First-principles data

Q: What does r2SCAN+rVV10 give for Na2AlO2 in R-3m?
A: The energy width ΔE of the transparent range above the lowest plasmon resonance is 5.50 eV, the width of the spectral range with hyperbolic behavior is 2.61 eV, the C*ab is 8, the L* value is 84, the a* is -2 and the CIE 1976 colour parameter b* is 7.